Computed values

Ga$_7$AuFe$_2$Mg$_2$ (No. 15) by GGA-PBE -> lattice parameter a 9.093 angstrom, lattice constant b 9.590 angstrom, lattice constant c 9.671 angstrom, β angle of the conventional unit cell 91.70 °
Nb$_3$HfN$_4$ (No. 15) by r²SCAN -> ΔH$_f$ -1.50 eV atom⁻¹
AgAuTe (Fddd) by PET-OMAD-S (machine-learned potential) -> volume per atom 25.6 Å³/atom
Mo$_2$RuSi$_6$ (No. 164) by r²SCAN -> ΔH$_f$ -0.10 eV atom⁻¹